DFT results

| Formula | Symmetry | Case | Functional | Total magnetic moment per cell [μ_B] | Maximum local spin moment [μ_B] |
|---|---|---|---|---|---|
| MoZrHf2O8 | Amm2, no. 38 | neutral O vacancy (site 3 of 6), 24-site supercell | GGA-PBEsol | 4 | 1.676 |
| α-PbO2-type ZnF2 | - | neutral Zn vacancy, 24-site supercell | GGA-PBE | 2 | 0.154 |